{"formula": "PbAu2PSb", "sg": "Amm2", "xc": "PBEsol", "atomic volume [Å3/atom]": 25.4}
{"formula": "HfGe2SiO8", "sg": "Pm", "xc": "MACE-MPA-0 (machine-learned potential)", "atomic volume [Å3/atom]": 10.0}
{"formula": "GaIn7", "sg": "Cmmm", "case": "uniaxial strain ε = +0.75% along [100]", "xc": "PBE", "density of states within about 0.2 eV of the Fermi energy [states/eV per atom]": 0.462, "stress along the uniaxial loading direction (positive for tension) [GPa]": 0.210}
{"formula": "CoFeLa2Si2", "sg": "P-4m2", "case": "-1.5% biaxial strain parallel to (001)", "xc": "PBE", "remark": "doubtful: the average over energy may be far from the value at the Fermi level itself, and can even change the other way", "density of states within about 0.2 eV of the Fermi energy [states/eV per atom]": 0.495}